DFT results

r2SCAN meta-GGA predicts that tetragonal Rh2Sr3O7 [I4/mmm, #139] has a CIELAB lightness L* of 59, a CIELAB red-green coordinate a* of -4, a CIELAB b* (+ yellow, − blue) of 3 and a C* value in CIELAB color space of 5.

r2SCAN meta-GGA predicts that tetragonal CuZr2 [I4/mmm, #139] has a CIELAB lightness L* of 81, a CIELAB red-green coordinate a* of -3, a CIELAB b* (+ yellow, − blue) of -5 and a C* value in CIELAB color space of 6.

r2SCAN meta-GGA gives cubic AuCuPdMg [F-43m, #216] a CIELAB lightness L* of 83, a CIELAB red-green coordinate a* of 1, a CIELAB b* (+ yellow, − blue) of 13 and a C* value in CIELAB color space of 13.

r2SCAN meta-GGA predicts that Co2Ni2Rh [C2/m] has a CIELAB lightness L* of 85, a CIELAB red-green coordinate a* of 1, a CIELAB b* (+ yellow, − blue) of 0.00 and a C* value in CIELAB color space of 1.

r2SCAN meta-GGA gives Y2GeSi [P21/m] a CIELAB lightness L* of 70, a CIELAB red-green coordinate a* of 2, a CIELAB b* (+ yellow, − blue) of -5 and a C* value in CIELAB color space of 5.

r2SCAN meta-GGA gives tetragonal SnRu5Zr2Si2 [P4/mbm, #127] a CIELAB lightness L* of 76, a CIELAB red-green coordinate a* of 1, a CIELAB b* (+ yellow, − blue) of -2 and a C* value in CIELAB color space of 2.

r2SCAN meta-GGA gives Sc3Ni2Cu [P4/mmm] a CIELAB lightness L* of 65, a CIELAB red-green coordinate a* of 3, a CIELAB b* (+ yellow, − blue) of 0.00 and a C* value in CIELAB color space of 3.

r2SCAN meta-GGA predicts that Sc4RhGa3 [P4/mmm] has a CIELAB lightness L* of 79, a CIELAB red-green coordinate a* of 0.00, a CIELAB b* (+ yellow, − blue) of 2 and a C* value in CIELAB color space of 2.

r2SCAN meta-GGA predicts that tetragonal Ga2Ni2La [I4/mmm, #139] has a CIELAB lightness L* of 79, a CIELAB red-green coordinate a* of 6, a CIELAB b* (+ yellow, − blue) of 7 and a C* value in CIELAB color space of 9.

r2SCAN meta-GGA gives tetragonal Au2PdFe [P4/mmm, #123] a CIELAB lightness L* of 81, a CIELAB red-green coordinate a* of 2, a CIELAB b* (+ yellow, − blue) of -1 and a C* value in CIELAB color space of 3.

r2SCAN meta-GGA gives orthorhombic Zn5Ir6Nb [Cmmm, #65] a CIELAB lightness L* of 76, a CIELAB red-green coordinate a* of 0.00, a CIELAB b* (+ yellow, − blue) of -3 and a C* value in CIELAB color space of 3.

r2SCAN meta-GGA predicts that tetragonal HfLaGe [I4/mmm, #139] has a CIELAB lightness L* of 73, a CIELAB red-green coordinate a* of 1, a CIELAB b* (+ yellow, − blue) of 4 and a C* value in CIELAB color space of 4.

r2SCAN meta-GGA gives tetragonal Sn4ZnPt15 [P4/mmm, #123] a CIELAB lightness L* of 84, a CIELAB red-green coordinate a* of -3, a CIELAB b* (+ yellow, − blue) of 2 and a C* value in CIELAB color space of 4.

r2SCAN meta-GGA predicts that tetragonal ordered Hf0.5Zr0.5Co [P4/mmm, #123] has a CIELAB lightness L* of 73, a CIELAB red-green coordinate a* of 1, a CIELAB b* (+ yellow, − blue) of -5 and a C* value in CIELAB color space of 5.

r2SCAN meta-GGA predicts that Y3Ru2Zn3 [Cmcm] has a CIELAB lightness L* of 81, a CIELAB red-green coordinate a* of -1, a CIELAB b* (+ yellow, − blue) of 1 and a C* value in CIELAB color space of 1.

r2SCAN meta-GGA predicts that Pt2O3 [Cmmm] has a CIELAB lightness L* of 69, a CIELAB red-green coordinate a* of 2, a CIELAB b* (+ yellow, − blue) of 11 and a C* value in CIELAB color space of 11.